Formula & System & Theory & Remark & Result \\
\hline
gaseous As(vinyl)3 & name: trivinylarsine & binary-encounter-Bethe (BEB) theory on G0W0 levels//ωB97X-D3(BJ) & this method missed its lab check & maximum total ionisation cross section by electron impact 20.1 Å² \\
gaseous AlCl(NCO) & name: chloro(isocyanato)aluminium & binary-encounter-Bethe (BEB) theory on G0W0 levels//ωB97X-D3(BJ) & this method missed its lab check & maximum total ionisation cross section by electron impact 10.8 Å² \\
gaseous RuFCl3 & name: trichlorofluororuthenium & binary-encounter-Bethe (BEB) theory on G0W0 levels//ωB97X-D3(BJ) & not checked against measurements; a ground state's spin is unsure & maximum total ionisation cross section by electron impact 16.0 Å²; electron energy E_max at peak ionization cross section 78 eV \\
gaseous MoO2(NMe2)2 & name: bis(dimethylamido)dioxomolybdenum & binary-encounter-Bethe (BEB) theory on G0W0 levels//ωB97X-D3(BJ) & not checked against measurements & maximum total ionisation cross section by electron impact 24.7 Å²; electron energy E_max at peak ionization cross section 80 eV \\
gaseous Fe(CO)4(SMe2) & name: tetracarbonyl(dimethyl sulfide)iron & binary-encounter-Bethe (BEB) theory on G0W0 levels//ωB97X-D3(BJ) & not checked against measurements & maximum total ionisation cross section by electron impact 25.9 Å²; electron energy E_max at peak ionization cross section 88 eV \\
gaseous AlMe(OH)2 & name: dihydroxo(methyl)aluminium & binary-encounter-Bethe (BEB) theory on G0W0 levels//ωB97X-D3(BJ) & this method missed its lab check & maximum total ionisation cross section by electron impact 9.90 Å² \\
gaseous CoCp(chd) & name: (1,3-cyclohexadiene)(cyclopentadienyl)cobalt & binary-encounter-Bethe (BEB) theory on Hartree-Fock orbitals with an ωB97M-V threshold & not checked against measurements; its ionization threshold is unsure & maximum total ionisation cross section by electron impact 27.2 Å²; electron energy E_max at peak ionization cross section 82 eV \\
gaseous Ga(NEt2)2 & name: bis(diethylamido)gallium & binary-encounter-Bethe (BEB) theory on Hartree-Fock orbitals with an ωB97M-V threshold & this method missed its lab check & maximum total ionisation cross section by electron impact 28.7 Å² \\